DFT results

MoSi2 (I4/mmm), C11b phase, pure shear stress on the (011) plane in the [100] direction by r²SCAN (remark: past the first instability in r2SCAN) -> shortest Mo-Si distance (among the unstrained crystal's neighbours, at the highest stress) 2.47 Å, longest Mo-Si distance (among the unstrained crystal's neighbours, at the highest stress) 2.93 Å, shortest Si-Si distance (among the unstrained crystal's neighbours, at the highest stress) 2.46 Å, longest Si-Si distance (among the unstrained crystal's neighbours, at the highest stress) 2.85 Å